DFT results

1. freestanding ZrO2 membrane with (001) faces and 6 cation layers, derived from the polar oIII polymorph (Pca2_1), polar axis c, in-plane lattice relaxed, with areas as cut, with 1 × (OH⁻ added on the positive face and H⁺ added on the negative face) per 27 Å² cell: LDA on r2SCAN+rVV10 geometries (remark: not checked against measurements) surface energy (mean of both faces, relative to the crystal and free H2O at 0 K) 1.21 J/m2, energy relative to the bulk monoclinic (P21/c) phase and free H2O at 0 K 375.2 meV per cation, energy of the crystal that it was cut from relative to the bulk monoclinic (P21/c) phase 40.1 meV per cation
2. Pbcn HfO2 (111) slab in vacuum (5 cation layers), Miller indices referred to a 4.9 × 5.7 × 5.2 Å cell, under +3% biaxial strain, clean surfaces: one-shot HSE06 on r2SCAN+rVV10 orbitals and geometries (remark: not checked against measurements) surface energy (mean of both faces, relative to the equally strained crystal) 1.33 J/m2, energy relative to the bulk monoclinic (P21/c) phase without strain 553.9 meV per cation, energy of the equally strained crystal that it was cut from relative to the bulk monoclinic (P21/c) phase without strain 130.5 meV per cation
3. free-standing Hf0.5Zr0.5O2 slab (parent phase: monoclinic P21/c, orientation: (001), cation layers: 6), alternating Hf/Zr layers, NH substituted for O at 2 site(s) per 27 Å² cell on each side: one-shot HSE06 on r2SCAN+rVV10 orbitals and geometries (remark: not checked against measurements) surface energy (mean of both faces, relative to the crystal and free NH3 and H2O at 0 K) 2.69 J/m2, energy relative to the bulk monoclinic (P21/c) phase and free NH3 and H2O at 0 K 745.7 meV per cation, energy of the crystal that it was cut from relative to the bulk monoclinic (P21/c) phase 0.1 meV per cation, energy change from the bare film (per O replaced by NH, taking up NH3 and giving off H2O, negative if favorable) 0.956 eV